* BuNH2 adsorbed on bare θ-TaN(0001), ending in Ta, 1.12 intact molecules per nm²: vdW-DF2 (remark: the surface is metastable, as it has a lower form) shortest N-Ta bond length between adsorbate and surface 2.38 Å